## Mo (Im-3m), substitutional-interstitial W-H pair (W on the Mo site), supercell of 108 sites, d_pair = 5.30 Å, no host neighbors in common, CN(H–Mo) = 4
RPBE on rescaled r²SCAN geometries results
remark: not checked against measurements
binding energy (positive for attraction): 0.002 eV

## amorphous In-Ga-Zn oxide (In:Ga:Zn = 1:2:1), Ga atom (bonded to 4 O; 2.88 Å from the defect) at an O vacancy (charge +2; the missing O was bonded to 2 Ga and 1 Zn; nearest metals Ga at 2.5 Å, Zn at 2.7 Å, Ga at 2.7 Å, Ga at 2.9 Å and Ga at 3.1 Å)
r²SCAN results
remark: such values missed their lab check; a learned potential made the glass
quadrupole interaction constant C_Q of the ⁷¹Ga nucleus: -10.5 MHz
electric field gradient asymmetry parameter: 0.67

## an N vacancy with added 2 F near the interface of Si2N2O on Si(001), 0.2 Å into the Si from interface 1
HSE results
remark: one site in one model; not checked against measurements
−ΔE for the capture of 2 free F atoms, with q = -1 before and after capture: 9.29 eV
binding energy w.r.t. 2 gas-phase F atoms (positive when bound), Fermi level at the conduction band edge of Si: 9.76 eV

## Al at the coherent interface of Ir(111) with Ru(0001), one solute atom per 0.77 nm², matched at 1:1 surface cells, rotated by 0°, Ru strained by 0.5% and 0.5%
r²SCAN results
remark: not checked against measurements; an idealized interface, with no sites tried inside the Ru; the conductor would break within itself first
solute segregation energy to the free Ir fracture surface relative to a substitutional site in bulk Ir (negative if bound): -0.36 eV

## Si–O bond cleavage in the low-k organosilicate cluster model Si(CH3)(OH)2–OSi(OH)3 by two HF molecules in aqueous solution, 3 more waters included explicitly, 1 mol dm⁻³ etchant with its components already associated, proceeds associatively
B3LYP-D4/C-PCM results
remark: this method missed its lab check
Gibbs free energy at 25 °C of the upper point relative to the lower point (points taken from the ωB97M-V barrier): 60.7 kJ/mol

## the aqueous cleavage of the Si-N bond of SiF3-N(CH3)SiH3 (a cluster model of SiCN) by HF with H3O⁺, 3 further explicit waters, etchant at 1 mol/L, its parts already together, associative path
ωB97M-V/SMD//B3LYP-D4 results
remark: this method missed its lab check; in ωB97M-V/SMD it lies below a neighboring minimum, so is no barrier from that side
TS2 free energy referenced to the free reactants (H-transfer step, T = 25 °C): 23.6 kJ/mol

## Si(001)-2×1 with all other surface sites capped by H, band of the wag of GeH2 bonded to two Ge (one mode per cell) at the reacting site after the step Ge2H6(g) → Ge2H5* + H* (at the two atoms of one dimer (bare Ge and bare Ge)), slab model with a cell area of 2.4 nm²
rev-vdW-DF2 results
remark: the product may have lower forms
ω_harm: 582 cm^-1

## non-crystalline In–Ga–Zn oxide with [In]:[Ga]:[Zn] = 10:1:1, O atom (of those within 4 Å) whose 1s level changes most at an O vacancy holding one H (charge -1; with two electrons trapped on metals)
r²SCAN ΔSCF results
remark: not checked against measurements; a learned potential made the glass; without the cell's charged background, about 0.2 eV higher per unit of positive charge; most sites may ionize in a larger cell; some sites aren't minima in HSE06; some sites include a lasting rearrangement of the glass; most sites are probably less stable than at charge +1
ΔE_B(O 1s) averaged over the 3 sites with a first coordination shell of 3 In and 1 Zn, measured from the mean O value in the film without defects: -0.11 eV
mean O 1s binding energy of the 3 sites bound to 4 In minus that of all O atoms in the defect-free film: -0.25 eV

## amorphous In-Zn mixed oxide with a molar In-to-Zn ratio of 2:1, O atom (bonded to 2 In and 1 Zn; to 4 In without the defect; 3.06 Å from the defect) at an O vacancy holding two H (charge 0; as two H on metals; the missing O was bonded to 4 In; nearest metals In at 1.7 Å, In at 2.4 Å, In at 2.4 Å, In at 2.8 Å and Zn at 3.7 Å)
r²SCAN results
remark: such values missed their lab check; a learned potential made the glass; includes a lasting rearrangement of the glass
¹⁷O quadrupolar coupling constant C_Q: 3.39 MHz
electric field gradient asymmetry parameter: 0.55

## gas-phase reaction [Hf(SiH3)4]2 → 2 Hf(SiH3)4
a collision-limit estimate on ωB97M(2)//PBE0-D3(BJ) results
remark: not checked against measurements
log10 of the upper-bound first-order rate constant (s⁻¹) in the high-pressure limit at 200 °C: -31.8
log10 of the upper-bound first-order rate constant (s⁻¹) in the high-pressure limit at 300 °C: -21.9
log10 of the upper-bound first-order rate constant (s⁻¹) in the high-pressure limit at 400 °C: -15.1

## the reaction SiFCH3* → CH3* + SiF* on Ni/Si-terminated NiSi(010) (axes b < a < c)
RPBE//rev-vdW-DF2 results
remark: not checked against measurements
reaction energy at infinite separation of the adsorbed species: -0.30 eV

## TaN (10-10) surface (P-62m), ε-phase structure, 18.0 Å slab, with a stepped cut in a cell of 2.91 × 10.40 Å, on one of the slab's two faces, for the Ta atom 1.95 Å below the outermost atom
r²SCAN results
remark: r2SCAN probably overstates the clean faces' magnetism; may depend on the slab's thickness
partial charge from Bader analysis: 1.71 e
closest Ta-N contact: 2.164 angstrom